* reaction Al(CH3)3* → Al(CH3)2* + CH3* on Al-terminated θ-CuAl2(001) precovered with 1.6 dmap per nm², 1.83 nm² cell, dmap: 1-dimethylamino-2-propoxide: harmonic transition-state theory on optB88-vdW//rev-vdW-DF2 (remark: the same calculation in rev-vdW-DF2 missed its lab check on clean surfaces' barriers; the layer rearranges into a higher form than its reference, and a lower one may exist; may be too fast, as any rise to the separated fragments isn't counted) log10 of the forward rate coefficient in s⁻¹ at 200 °C 8.5, log10 of the forward rate coefficient in s⁻¹ at 300 °C 9.2, log10 of the forward rate coefficient in s⁻¹ at 400 °C 9.7, common logarithm of the reaction probability per surface collision from the gas phase at 300 °C, layer blocking not included -0.1